According to DFT (r2SCAN), AgMnIn4S8 (R3m, #160) has an Ag 4d partial density of states at the Fermi level per eV per Ag atom of 0.16, a Mn 3d partial density of states at the Fermi level per eV per Mn atom of 0.66, an In 5s partial density of states at the Fermi level per eV per In atom of 0.005, an In 5p partial density of states at the Fermi level per eV per In atom of 0.012 and a S 3p partial density of states at the Fermi level per eV per S atom of 0.23.
According to r2SCAN+rVV10, Ce3GaBr3 (Pm-3m) has a Ce 5d partial density of states at the Fermi level per eV per Ce atom of 0.44, a Ce 4f partial density of states at the Fermi level per eV per Ce atom of 0.66, a Ga 4s partial density of states at the Fermi level per eV per Ga atom of 0.005, a Ga 4p partial density of states at the Fermi level per eV per Ga atom of 0.32 and a Br 4p partial density of states at the Fermi level per eV per Br atom of 0.008.
According to DFT (r2SCAN), ScMgGa (P63/mmc, #194) has a Sc 3d partial density of states at the Fermi level per eV per Sc atom of 1.19, a Ga 4s partial density of states at the Fermi level per eV per Ga atom of 0.006 and a Ga 4p partial density of states at the Fermi level per eV per Ga atom of 0.45.
According to DFT (r2SCAN), Mg2AgAu5 (Pbam, #55) has an Ag 4d partial density of states at the Fermi level per eV per Ag atom of 0.052 and an Au 5d partial density of states at the Fermi level per eV per Au atom of 0.078.
At the DFT (r2SCAN) level, Ti6MoFe5 (Cmmm, #65) shows a Ti 3d partial density of states at the Fermi level per eV per Ti atom of 0.38, a Mo 4d partial density of states at the Fermi level per eV per Mo atom of 0.56 and a Fe 3d partial density of states at the Fermi level per eV per Fe atom of 0.69.
At the r2SCAN+rVV10 level, Ba2Al2Sb3 (C2/m, #12) shows a Ba 5d partial density of states at the Fermi level per eV per Ba atom of 0.18, an Al 3p partial density of states at the Fermi level per eV per Al atom of 0.12, a Sb 5s partial density of states at the Fermi level per eV per Sb atom of 0.021 and a Sb 5p partial density of states at the Fermi level per eV per Sb atom of 0.15.
According to r2SCAN+rVV10, Ag2BiCl6 (P42/mnm, #136) has an Ag 4d partial density of states at the Fermi level per eV per Ag atom of 0.84, a Bi 6s partial density of states at the Fermi level per eV per Bi atom of 0.064, a Bi 6p partial density of states at the Fermi level per eV per Bi atom of 0.038 and a Cl 3p partial density of states at the Fermi level per eV per Cl atom of 0.39.
According to r2SCAN+rVV10, YSb2 (Cmce) has an Y 4d partial density of states at the Fermi level per eV per Y atom of 0.15, a Sb 5s partial density of states at the Fermi level per eV per Sb atom of 0.023 and a Sb 5p partial density of states at the Fermi level per eV per Sb atom of 0.26.